Calculated properties

crystal, symmetry, functional, result
monoclinic BePt4Ge2Si, "P2_1, #4", GGA-PBEsol, mass per unit volume 13.58 g/cm3; energy above the convex hull of competing phases 14 meV atom⁻¹; DOS at the Fermi level 0.27 per eV per atom
orthorhombic germanium selenide, "Ama2, #40", G₀W₀@r2SCAN (with r2SCAN's spin-orbit coupling added), minimum vertical band gap from one-shot GW with spin-orbit coupling 1.66 eV; smallest vertical gap minus band gap by single-shot GW including spin-orbit effects 0.79 eV